Relaxed structures from a DFT study of interstitial Mn in Zn4SeS3 (P-43m)

They can include metastable forms and reference structures, such as a clean host or a free molecule. Learned potentials proposed many of the starting structures, and made any amorphous part.

A periodic cell (MnS18Se6Zn24, charge +3, net moment 4 μB), relaxed in DD-RSH-CAM:
49
Lattice="-5.4591 -5.4591 5.4591 -5.4591 5.4591 5.4591 -5.4591 0 -10.9182" pbc="T T T"
S -8.183 -0.001 -8.175
Zn -6.9 1.407 -6.83
Se -10.889 -5.412 -5.487
S -8.187 -2.8 -5.463
Se -5.479 0.007 -5.476
Se -10.896 -0.009 -5.445
S -8.185 2.834 -5.449
Zn -6.828 -1.417 -4.064
Zn -9.485 1.401 -4.088
Zn -9.706 -3.879 -3.903
S -10.819 2.838 -2.838
S -5.448 -2.708 -2.727
S -8.19 -0.027 -2.749
S -2.683 -0.008 -2.713
S -11.025 -2.624 -2.625
S -13.678 0.04 -2.641
S -5.341 2.568 -2.576
Zn -12.127 1.574 -1.553
Zn -6.814 -4.039 -1.415
Zn -3.984 -1.452 -1.43
Zn -9.508 -1.376 -1.384
Zn -6.977 1.383 -1.387
Zn -9.496 4.12 -1.409
S -8.22 -2.759 -0.037
Se -5.401 -0.063 0.003
Mn -13.642 -0.004 0.01
Se -10.95 0.009 0.028
S -8.227 2.735 -0.017
Zn -9.473 -4.138 1.388
Zn -6.994 -1.435 1.397
Zn -1.425 -1.365 1.372
Zn -9.523 1.437 1.433
Zn -4.01 1.39 1.38
Zn -6.884 4.07 1.352
Zn -12.102 -1.576 1.603
S -13.615 0.022 2.645
S -5.558 2.614 2.623
S -5.459 -2.657 2.666
S -8.227 -0.013 2.716
Zn -4.274 3.918 3.885
Zn -6.857 -3.986 4.014
Zn -9.478 -1.386 4.133
Zn -4.067 -1.401 4.053
Zn -6.879 1.334 4.077
S -8.144 -2.72 5.492
Se -10.919 0.004 5.46
S -8.155 2.712 5.467
Zn -9.542 1.428 6.843
Zn -6.887 -1.331 6.877

A periodic cell (MnS18Se6Zn24, charge -3, net moment 4 μB), relaxed in DD-RSH-CAM:
49
Lattice="-5.4591 -5.4591 5.4591 -5.4591 5.4591 5.4591 -5.4591 0 -10.9182" pbc="T T T"
Zn -6.804 1.375 -7.014
S -7.934 -2.358 -5.755
Se -5.317 0.101 -5.568
S -8.141 2.658 -5.552
Zn -6.746 -1.289 -4.101
Zn -9.47 1.432 -4.069
Zn -9.12 -3.418 -3.865
S -11.155 -2.577 -2.861
S -10.763 2.908 -2.858
S -2.692 -0.053 -2.751
S -8.067 0.13 -2.787
S -13.662 0.149 -2.712
Zn -7.466 -3.736 -2.065
Zn -9.194 -1.706 -1.72
Zn -4.054 -1.448 -1.451
Zn -6.799 1.535 -1.454
Zn -9.449 3.882 -1.211
Se -10.658 -0.079 -0.282
Zn -13.148 0.704 -0.311
Se -5.444 0.002 -0.075
S -8.011 -2.736 0.109
S -8.095 2.601 0.164
Zn -12.031 -1.436 1.172
Zn -4.056 1.433 1.283
Zn -6.744 4.107 1.35
Zn -9.348 -4.076 1.354
Zn -6.819 -1.327 1.437
Mn -14.733 -0.563 1.409
Zn -9.543 1.235 1.368
S -2.765 0.049 2.613
S -10.838 2.721 2.616
S -10.73 -2.791 2.664
S -5.405 2.715 2.684
S -5.443 -2.658 2.77
S -8.155 0.009 2.791
S -13.072 -0.654 3.177
Zn -6.932 -3.961 3.995
Zn -4.084 -1.255 4.037
Zn -6.854 1.486 4.041
Zn -9.624 -1.296 4.082
Se -5.746 5.321 5.261
S -8.237 -2.643 5.391
Se -11.003 0.151 5.397
Se -5.49 0.091 5.465
S -8.275 2.668 5.46
Zn -7.022 -1.227 6.82
Zn -6.968 3.982 6.85
Zn -9.619 1.358 6.882
Zn -9.47 -1.338 9.451

A periodic cell (MnS18Se6Zn24, charge -2, net moment 5 μB), relaxed in DD-RSH-CAM with forces of up to 0.10 eV/Å left:
49
Lattice="-5.4591 -5.4591 5.4591 -5.4591 5.4591 5.4591 -5.4591 0 -10.9182" pbc="T T T"
Zn -6.837 1.342 -6.899
Se -5.46 -0.022 -5.432
S -8.113 2.605 -5.443
S -8.419 -2.606 -5.326
Se -11.059 0.068 -5.31
Zn -6.924 -1.408 -4.089
Zn -9.512 -4.375 -4.02
Zn -12.335 -1.552 -4.003
Zn -9.424 1.324 -4.004
S -10.334 3.118 -2.947
S -10.866 -2.869 -2.756
S -2.752 0.06 -2.808
S -5.522 2.728 -2.668
S -8.16 -0.056 -2.648
Zn -12.325 2.244 -2.291
Zn -4.177 -1.32 -1.628
Zn -9.521 -1.51 -1.431
Zn -6.876 1.378 -1.337
Zn -9.309 4.093 -1.193
Mn -13.167 0.595 -0.628
S -8.171 -2.76 0.007
Se -10.821 -0.098 0.016
Se -5.452 -0.047 0.005
Se -0.238 -0.161 0.063
S -8.1 2.68 0.152
Zn -1.844 -1.574 1.346
Zn -9.579 -3.988 1.403
Zn -6.849 -1.46 1.409
Zn -12.384 -1.371 1.428
Zn -9.51 1.328 1.435
Zn -4.106 1.452 1.388
Zn -6.768 4.128 1.425
S -10.984 2.695 2.623
S -8.231 -0.132 2.732
S -5.469 -2.718 2.794
S -2.856 0.081 2.758
S -5.582 2.615 2.754
S -13.477 0.045 2.95
Zn -6.978 1.308 4.044
Zn -6.858 -4.108 4.056
Zn -4.188 -1.279 4.133
Zn -9.614 -1.387 4.152
Zn -12.123 1.404 4.223
Zn -4.247 3.807 4.235
S -8.436 2.698 5.097
S -8.207 -2.779 5.42
Se -10.731 0.106 5.669
Zn -8.968 1.757 7.279
S -8.415 -0.438 8.198

A periodic cell (MnS18Se6Zn24, net moment 3 μB), relaxed in HSE06:
49
Lattice="-5.4591 -5.4591 5.4591 -5.4591 5.4591 5.4591 -5.4591 0 -10.9182" pbc="T T T"
S -8.186 -0.019 -8.155
Zn -6.854 1.359 -6.811
Zn -9.575 3.812 -6.784
Se -10.983 0.032 -5.368
Se -5.429 -0.023 -5.433
S -8.143 2.658 -5.38
Se -10.907 5.398 -5.434
S -8.33 -2.624 -5.301
Zn -12.251 -1.543 -4.055
Zn -9.533 -4.11 -3.954
Zn -6.801 -1.405 -4.01
Zn -9.456 1.34 -4.008
Zn -12.343 3.975 -3.967
S -8.148 -0.034 -2.674
S -2.709 -0.019 -2.742
S -5.442 2.724 -2.706
S -10.746 2.804 -2.748
S -10.902 -2.788 -2.645
Mn -14.517 1.36 -1.508
Zn -12.14 1.434 -1.549
Zn -9.489 -1.424 -1.359
Zn -4.064 -1.385 -1.437
Zn -6.824 1.388 -1.368
Zn -9.413 4.087 -1.339
S -8.167 -2.767 0.016
Se -10.897 0.01 -0.014
Se -5.44 -0.036 0.023
S -8.127 2.72 0.035
Zn -9.506 -4.06 1.424
Zn -12.279 -1.393 1.406
Zn -6.869 -1.418 1.406
Zn -9.485 1.382 1.397
Zn -4.054 1.371 1.42
Zn -6.784 4.077 1.408
S -8.212 -0.048 2.74
S -5.518 2.625 2.736
S -10.89 2.692 2.736
S -5.524 -2.716 2.837
S -13.577 0.002 2.759
Zn -6.905 -4.111 4.097
Zn -9.533 -1.402 4.121
Zn -4.128 -1.287 4.115
Zn -6.912 1.343 4.059
Zn -12.247 1.369 4.111
S -8.145 2.793 5.393
S -8.203 -2.782 5.476
Se -10.825 0.062 5.549
Zn -9.31 1.523 6.918
S -8.315 -0.388 8.142

A periodic cell (MnS18Se6Zn24, charge -2, net moment 5 μB), relaxed in HSE06 with forces of up to 0.13 eV/Å left:
49
Lattice="-5.4591 -5.4591 5.4591 -5.4591 5.4591 5.4591 -5.4591 0 -10.9182" pbc="T T T"
Zn -6.743 1.37 -6.966
S -7.807 -2.299 -6.023
S -8.115 2.748 -5.554
Se -5.436 0.026 -5.428
Se -10.917 0.06 -5.438
Zn -9.435 1.454 -4.111
Zn -8.833 -3.375 -4.004
Zn -6.947 -1.552 -3.955
Zn -12.346 -1.33 -4.019
S -10.912 -2.695 -2.859
S -10.712 2.956 -2.919
S -2.656 0.021 -2.787
S -8.153 0.094 -2.753
S -13.686 0.003 -2.673
Zn -7.344 -3.648 -2.108
Zn -9.506 -1.391 -1.499
Zn -6.809 1.462 -1.453
Zn -3.93 -1.392 -1.425
Zn -9.521 3.929 -1.178
Zn -13.301 0.807 -0.421
Se -0.287 -0.126 -0.181
S -8.153 -2.674 -0.064
Se -10.899 0.04 -0.076
Se -5.408 -0.007 -0.084
S -8.113 2.609 0.099
Zn -9.382 -4.081 1.287
Zn -6.821 -1.391 1.321
Zn -4.051 1.454 1.269
Zn -6.775 4.099 1.324
Zn -12.021 -1.503 1.365
Zn -1.529 -1.444 1.427
Mn -14.759 -0.614 1.361
Zn -9.475 1.286 1.419
S -2.758 0.126 2.627
S -10.711 -2.824 2.726
S -5.439 -2.677 2.692
S -8.128 -0.06 2.737
S -5.482 2.66 2.655
S -10.696 2.754 2.686
S -13.195 -0.532 3.147
Zn -4.156 4.028 3.945
Zn -6.896 -3.929 3.983
Zn -4.11 -1.253 3.971
Zn -9.569 -1.306 4.104
Zn -6.873 1.403 4.052
S -8.178 -2.633 5.428
Se -10.976 0.112 5.399
S -8.223 2.65 5.488
Zn -9.566 1.307 6.878

A periodic cell (MnS18Se6Zn24, net moment 3 μB), relaxed in DD-RSH-CAM:
49
Lattice="-5.4591 -5.4591 5.4591 -5.4591 5.4591 5.4591 -5.4591 0 -10.9182" pbc="T T T"
S -8.173 0.005 -8.164
Zn -6.855 1.371 -6.801
Se -5.43 -0.03 -5.437
Se -10.987 0.051 -5.367
S -8.147 2.666 -5.376
Se -10.89 5.396 -5.418
S -8.373 -2.566 -5.251
Zn -12.245 -1.553 -4.066
Zn -6.799 -1.394 -4
Zn -9.45 1.335 -4.002
Zn -9.541 -4.099 -3.903
Zn -12.395 3.903 -3.924
S -2.721 -0.004 -2.772
S -8.14 -0.027 -2.66
S -5.451 2.72 -2.689
S -10.745 2.786 -2.732
S -10.906 -2.768 -2.623
Zn -4.08 -1.361 -1.47
Mn -14.571 1.361 -1.467
Zn -12.111 1.39 -1.501
Zn -9.463 -1.426 -1.349
Zn -6.829 1.391 -1.347
Zn -9.409 4.082 -1.338
S -8.154 -2.781 0.013
Se -10.853 -0.02 0.025
Se -5.446 -0.048 0.026
S -8.119 2.737 0.051
Zn -9.525 -4.044 1.414
Zn -12.277 -1.398 1.413
Zn -6.88 -1.429 1.408
Zn -9.464 1.392 1.411
Zn -4.049 1.376 1.402
Zn -6.768 4.097 1.409
S -8.213 -0.067 2.741
S -5.522 2.608 2.714
S -10.891 2.693 2.728
S -5.52 -2.729 2.833
S -13.571 -0.002 2.764
Zn -6.911 1.327 4.039
Zn -6.918 -4.137 4.095
Zn -9.537 -1.41 4.126
Zn -4.123 -1.249 4.098
Zn -12.238 1.368 4.105
Zn -4.117 3.782 4.111
S -8.124 2.827 5.311
S -8.192 -2.794 5.459
Se -10.812 0.079 5.538
Zn -9.272 1.568 6.86
S -8.369 -0.415 8.059
